- Ca$_{2}$PCl (space group R$\bar{3}$m): DD-r2SCANH minimum direct energy gap less the fundamental gap with the dielectric-dependent hybrid DD-r²SCANH 0.37 eV
- barium fluorogermanate (space group R$\bar{3}$m): DD-r2SCANH with spin-orbit coupling minimum direct energy gap less the fundamental gap with the dielectric-dependent hybrid DD-r²SCANH 0.00 eV
- rock-salt AgBr (space group Fm-3m): DD-r2SCANH with spin-orbit coupling minimum direct energy gap less the fundamental gap with the dielectric-dependent hybrid DD-r²SCANH 1.81 eV
- Pb2TeO5 (space group C2/c): DD-r2SCANH with spin-orbit coupling minimum direct energy gap less the fundamental gap with the dielectric-dependent hybrid DD-r²SCANH 0.28 eV
- CuAl$_{4}$Sb$_{3}$Te$_{2}$ (space group I$\bar{4}$m2): DD-r2SCANH with spin-orbit coupling minimum direct energy gap less the fundamental gap with the dielectric-dependent hybrid DD-r²SCANH 0.00 eV
- SrSbS$_{2}$Cl (space group Pnma): DD-r2SCANH with spin-orbit coupling minimum direct energy gap less the fundamental gap with the dielectric-dependent hybrid DD-r²SCANH 0.00 eV
- ordered PbBr$_{0.5}$Cl$_{1.5}$ (space group Pmn2$_{1}$): DD-r2SCANH with spin-orbit coupling minimum direct energy gap less the fundamental gap with the dielectric-dependent hybrid DD-r²SCANH 0.24 eV
- Ba$_{2}$GaTaO$_{6}$ (space group Fm$\bar{3}$m): DD-r2SCANH with spin-orbit coupling minimum direct energy gap less the fundamental gap with the dielectric-dependent hybrid DD-r²SCANH 0.00 eV